Simulation summary

compound & space group & theory & result \\
\hline
AlF$_{9}$K$_{3}$Li$_{2}$ & #164 & r²SCAN & density of states at the Fermi energy 0.19 per eV per atom \\
Br$_{2}$Cl$_{4}$Cs$_{2}$Po & #139 & r2SCAN+rVV10 & enthalpy of formation -1.57 eV/atom \\
InPt$_{6}$Rh & #12 & r²SCAN & ⟨q$_{Bader}$⟩(Rh) 0.30 e; ⟨q$_{Bader}$⟩(Pt) -0.24 e; ⟨q$_{Bader}$⟩(In) 1.12 e \\
BaGa$_{3}$Sr & #63 & r²SCAN & nearest-neighbour Ga–Ga distance 2.49 Å; shortest Ba–Ga distance 3.45 Å; shortest Sr–Ga distance 3.45 Å \\